Compound & Symmetry & Case & Theory & Remark & Result \\
\hline
S3Se3V2Zn2 & Pm & - & DFT (PBEsol) & doubtful: it relaxed to a cell whose proportions differ from the given one's by over 8% & magnetic moment per atom 0.15 Bohr magnetons per atom \\
GeO4V & I4_1md & - & DFT (r2SCAN) & - & magnetic moment per atom 0.17 Bohr magnetons per atom \\
Fe4CoPd2Ni & I4/mmm & +2.4% biaxial strain in the (001) plane & DFT-LDA & - & density of states within about 0.2 eV of the Fermi energy 0.854 states/eV per atom; electron spin polarization in an energy window around E_F -46.55 %; largest single-site spin moment (m_max) 2.688 μ_B; MAE per atom (> 0 for easy axis) 0.000 meV per atom; K_u 0.003 MJ/m³; orbital moment of the most magnetic element 0.065 μ_B \\
Ni-Pd-In compound Ni5PdIn2 & I4/mmm & - & SevenNet-l3i5 (machine-learned potential) & - & G_Hill 51.91 GPa; E_VRH 138.4 GPa; second-order elastic constant C11 222.9 GPa; second-order elastic constant C12 84.33 GPa; second-order elastic constant C13 115.3 GPa; second-order elastic constant C33 173.6 GPa \\
SiN2 & Pa-3 & -2.4% uniaxial strain along [001] & hybrid DFT (HSE06) & - & electron effective mass m* 0.62 m_0 \\
Sr-Au compound SrAu2 & P6/mmm & - & DFT (r2SCAN) & - & formation energy -0.80 eV atom⁻¹ \\
V-Cr-Mo-In compound V6Cr2Mo3In & Immm & at p = 12 GPa & r2SCAN+SOC & - & density of states within about 0.4 eV of the Fermi energy 0.729 states/eV per atom \\
vanadium cobalt germanide VCo2Ge & Fm-3m & - & HSE12s & doubtful & mean atomic volume 13.2 A^3/atom \\
ZrTi3O8 & Pm & - & SG4 & - & mean atomic volume 12.1 A^3/atom \\
Mg3RuPd2InGa2 & Amm2 & - & HISS & - & mean atomic volume 16.9 A^3/atom \\
Fe-Ru compound FeRu7 & Fm-3m & lattice parameters set to TiRu7 values & DFT (r2SCAN) & - & computed band gap 0.00 eV \\
C8H6N2O2Se4 & P-1 & biaxially strained by -0.8% in the (100) plane & DFT-LDA & doubtful & electron effective mass m* 0.59 m_0 \\